DFT results

Crystal, Symmetry, Method, Remark, Energy relative to the composition-weighted average of SmCrO4 and SmMoO4 in their I41/amd forms [meV atom⁻¹]
Sm2CrMoO8, I-4m2, MACE-MPA-0 (machine-learned potential), doubtful: the cell and its end members may not have kept one structure, -20.08